Computed values

monoclinic ordered YSc0.5In0.5Al4N6 [#8]
functional: HSE06
remark: doubtful: it includes the strain energy of another functional's geometry
YScAl4N6–YInAl4N6 mixing energy (Cm endmembers as reference): -1.682 meV per atom